- Al(CH3)2F adsorbed on Al-terminated Ni2Al3(10-11): optB88-vdW//rev-vdW-DF2 (remark: the same calculation in rev-vdW-DF2 missed its lab check on binding energies) adsorption free energy in the harmonic approximation at 200 °C and 10 Pa -0.53 eV, adsorption free energy in the harmonic approximation at 300 °C and 10 Pa -0.27 eV, adsorption free energy in the harmonic approximation at 400 °C and 10 Pa -0.01 eV